compound; space group; method; result
Ni₃Fe(PO₄)₄; No. 6; r2SCAN+U; Fe magnetic moment 3.94 μB
SrEuH₂Cl₂; No. 99; r2SCAN; Eu magnetic moment 6.73 μB